trigonal Ti₄Zn₂CN (P3̄m1, no. 164); r2SCAN; C11: 309 GPa; C12: 83.5 GPa; C13: 62.1 GPa; C33: 258 GPa; C44: 64.0 GPa; C14: -3.9 GPa
Ac2O3 (P-3m1); r2SCAN; CBM effective mass: 0.34 mₑ
hexagonal Hf₂ZrZn₆ (P6/mmm, no. 191); r2SCAN; 5d-projected electron count per Hf site in the occupied bands: 3.7; centroid of the occupied Hf 5d PDOS (E_F = 0): -1.94 eV; 4d-projected electron count per Zr site in the occupied bands: 3.6; centroid of the occupied Zr 4d PDOS (E_F = 0): -1.70 eV; 3d-projected electron count per Zn site in the occupied bands: 9.9; centroid of the occupied Zn 3d PDOS (E_F = 0): -7.27 eV
orthorhombic CsCeCl₄ (Cmcm, no. 63); HSE06; calculated direct gap E_g^dir: 4.76 eV